[r²SCAN] CuMn3O4 (space group Fmmm): average distance from Mn to its 4 nearest neighbors = 1.925 angstrom
[r2SCAN+D3(BJ)] Re3MnCa2O16 (space group Cm): average distance from Mn to its 4 nearest neighbors = 1.594 angstrom, average distance from Re to its 4 nearest neighbors = 1.725 angstrom